Simulation summary

Q: What does SevenNet-l3i5 (machine-learned potential) give for Hg2Cd2SeS2Te [#6] (ε_[010] = -1%, uniaxial)?
A: The E_strain is 0.319 meV/atom and the uniaxial stress σ (positive in tension) is -0.343 GPa.